Calculated properties

crystal, space group, case, theory, remark, result
"thermal ALD of Mo on Mo(111) from Mo((CH3)3CN)2(N(CH3)2)2, then H2O", -, "doses: 10 Pa for 2 s then 100 Pa for 10 s, with 5 s purges", a mean-field microkinetic model on rev-vdW-DF2 (worse than guessing on published processes), "this model missed its lab check; the model has no sink for the precursor's carbon, so any that stays limits growth; saturation is unsure, as dense layers rebuild the surface; self-limited growth, with solid MoO2 favoured", net Mo atom uptake per ALD cycle at 300 °C 2.5 atoms/nm²
"bare cubic TaN(100), distorted", -, "reaction MoO2Cl* → MoO2* + Cl* (further dissociation; following MoO2Cl2 → MoO2Cl* + Cl*; the grafted Mo is bonded to one N and one Ta of the surface), slab model with a 1.54 nm² lateral cell", rev-vdW-DF2//r2SCAN+rVV10, not checked against measurements; its electronic state is in doubt; other bonds change too; the ideal slab's distortion is peculiar to this cell; the starting surface has a lower form, energy of the products relative to the reactants -0.40 eV
α-Al2O3, R-3c, "Hf on Al's site next to Hf on Al's site, charge 0, spin 1, about Ci symmetry", r2SCAN on HSE06 geometries, the ground state is unsure, spin population summed over all Al atoms 0.05 electrons; spin population summed over all Hf atoms 1.38 electrons; spin population summed over all O atoms 0.57 electrons
gaseous SnFBr2, -, name: dibromofluorotin, G0W0@ωB97X-D3(BJ)//ωB97X-D3(BJ), not checked against measurements, "binding energy of occupied level 7 counted down from the HOMO, degenerate levels counted once 12.9 eV; binding energy of occupied level 8 counted down from the HOMO, degenerate levels counted once 14.1 eV; binding energy of occupied level 9 counted down from the HOMO, degenerate levels counted once 14.5 eV; binding energy of occupied level 10 counted down from the HOMO, degenerate levels counted once 14.6 eV; binding energy of occupied level 11 counted down from the HOMO, degenerate levels counted once 14.7 eV; binding energy of occupied level 12 counted down from the HOMO, degenerate levels counted once 16.8 eV"